{"formula": "CaHgZn2O4", "sg": "I-42m, #121", "case": "(110) facet", "xc": "r2SCAN meta-GGA", "surface energy σ [J/m^2]": 0.5}
{"formula": "BaFe4Sb12", "sg": "Im-3, #204", "expt.": "band gap = 0 eV (filled skutterudite, a metal, no gap)", "xc": "r2SCAN+DMFT at 600 K with no U on the anions and a fixed double counting", "visible light transmittance of a 10 nm metal film (DMFT) [%]": 12, "paramagnetic gap from the DMFT optics calculation [eV]": 0.0, "DMFT optical spectral weight below 0.5 eV relative to band theory [%]": 72, "absorption coefficient at a wavelength of 5000 nm from dynamical mean-field theory [per μm]": 14.3, "reflectance at a wavelength of 5000 nm from dynamical mean-field theory [%]": 71, "DMFT solar absorptance of a flat surface [%]": 44.9}
{"formula": "Ga4GeS4", "sg": "Pa-3", "xc": "r2SCAN meta-GGA", "compression modulus [GPa]": 44}
{"formula": "BiSc2O2", "sg": "I4/mmm, #139", "xc": "linear response in PBEsol", "electron-phonon mass enhancement parameter λ": 0.54}
{"formula": "NbSiO4", "sg": "I41/amd, #141", "xc": "r2SCAN meta-GGA", "volume per atom [Å³/atom]": 11}
{"formula": "CsEr2Cu3Se5", "sg": "Cmcm, #63", "xc": "r2SCAN meta-GGA", "remark": "4f moments left out", "net magnetic moment μ [μB per atom]": 0.0}
{"formula": "Sc4GeS3", "sg": "I4/mmm, #139", "case": "(100) facet", "xc": "r2SCAN meta-GGA", "surface energy σ [J/m^2]": 0.7}
{"formula": "La3N2S", "sg": "P-3m1, #164", "xc": "r2SCAN meta-GGA", "λ⟨ω²⟩ (r2SCAN, with any SOC correction) [meV²]": 217, "logarithmically averaged phonon energy ħω_log [meV]": 21.0}
{"formula": "MgZn3Se4", "sg": "P-43m, #215", "xc": "r2SCAN meta-GGA", "enthalpy of formation [eV per atom]": -1.0}
{"formula": "BaCrTeO6", "sg": "C2, #5", "xc": "r2SCAN, for one domain at 0 K", "absolute c-axis piezoelectric strain coefficient d_33 [pC/N]": 0.0}
{"formula": "Sr5Nb2O10", "sg": "Cmc21, #36", "xc": "r2SCANh", "remark": "without LO-TO splitting", "ω_max(Γ) [cm^-1]": 820}
{"formula": "LiAl", "sg": "Pm-3m, #221", "case": "(310) facet", "xc": "r2SCAN meta-GGA", "work function [eV]": 3.5}
{"formula": "Ag3In2", "sg": "P-3m1, #164", "case": "(11-21) facet", "xc": "r2SCAN meta-GGA", "remark": "perhaps lowered by a distortion", "surface energy σ [J/m^2]": 0.5}
{"formula": "Ni6O7", "sg": "P1", "xc": "HSE06 hybrid DFT", "remark": "the magnetic order is undecided", "maximum on-site magnetic moment [μ_B]": 1.68, "net magnetization [T]": 0.19}
{"formula": "KVO2(SO4)·H2O", "sg": "P21/c", "case": "(10-2) surface", "xc": "r2SCAN meta-GGA", "ionization potential (IP) [eV]": 7.1}
{"formula": "LiCdBO3", "sg": "P-1, #2", "xc": "HSE06 hybrid DFT", "calculated energy gap [eV]": 4.2}
{"formula": "ZrVO4", "sg": "P2/c, #13", "case": "temperature: 300", "xc": "Boltzmann equation in the hybrid HSE06", "remark": "without scattering by spins", "direction-averaged lattice thermal conductivity κ_lat at 300 K from the HSE06 phonon BTE [W/m·K]": 8.29, "lowest directional lattice thermal conductivity at 300 K from the Boltzmann transport equation with HSE06 [W/m·K]": 5.75, "highest-to-lowest directional ratio of lattice thermal conductivity κ_l at 300 K obtained by solving the BTE with HSE06": 1.78}
{"formula": "WRh", "sg": "Pmma, #51", "xc": "r2SCAN meta-GGA", "density [g/cm^3]": 16.29, "energy relative to the most stable decomposition products [meV/atom]": 55, "atomisation energy per atom [eV per atom]": 6.85, "density of states at the Fermi level [per eV per atom]": 0.69}
{"formula": "ZnAs2", "sg": "P21/c, #14", "xc": "r2SCAN+rVV10", "modulus of elasticity in shear [GPa]": 35, "elastic modulus [GPa]": 88}
{"formula": "AgVOF4", "sg": "P21/c", "xc": "HSE06+D3", "calculated energy gap [eV]": 3.6}
{"formula": "Mg30MnNbO32", "sg": "P4/mmm, #123", "xc": "r2SCAN+U", "remark": "the magnetic order is undecided", "maximum on-site magnetic moment [μ_B]": 4.20, "net magnetization [T]": 0.04, "lowest energy among non-FM spin configurations, referenced to FM [meV per magnetic atom]": -2}
{"formula": "Cu2CdSiS4", "sg": "Pmn21", "xc": "ensemble Monte Carlo (on r2SCAN's valleys corrected by HSE06)", "electron drift velocity reduction from E_peak to 2E_peak [%]": 26, "peak electron drift velocity [10⁷ cm/s]": 1.64, "electric field to reach 90% of the maximum electron drift velocity [kV/cm]": 42, "longitudinal electron mobility (∥ E, Monte Carlo) [cm2/V·s]": 480, "threshold field E_th for peak electron velocity [kV/cm]": 56, "average energy per electron in an electric field of 100 kV/cm [eV]": 0.553}
{"formula": "LiTiPt2", "sg": "I4/mmm, #139", "xc": "r2SCAN, from the Fermi surface", "⟨ω_p⟩ [eV]": 4.63}
{"formula": "CuFeO3", "sg": "R-3, #148", "xc": "r2SCAN+U", "phonon mean free path at 50% cumulative lattice thermal conductivity at 300 K (BTE, r2SCAN+U) [nm]": 56.3, "four-phonon contribution to the total scattering rate of heat-carrying phonons at 300 K (BTE, r2SCAN+U) [%]": 4.0}